Simulation summary

Cd2PI (space group No. 19)
functional: DFT-HSE06
theoretical least direct gap: 2.16 eV
theoretical band gap with spin-orbit coupling: 2.08 eV

lead chloride iodide (space group No. 62)
functional: rev-vdW-DF2
density: 6.76 g/cm³
energy above competing phases: -2 meV/atom

Mg2Zn2Si3As6S (space group P1)
functional: r2SCANh
electronic permittivity: 8.23
lowest optical vibration at Γ: 86 cm⁻¹
highest vibration at Γ, with the longitudinal shift: 422 cm⁻¹

RhSCl (space group No. 186), start: r²SCAN, carriers: holes
functional: G₀W₀@r2SCAN
hole mass by G0W0, in the lightest direction: 1.65 mₑ
hole mass by G0W0, in the heaviest direction: 3.26 mₑ
assured density-of-states mass of the holes by G0W0: 3.97 mₑ
complexity factor of the holes by G0W0: 2.9
assured complexity factor of the holes by G0W0: 2.9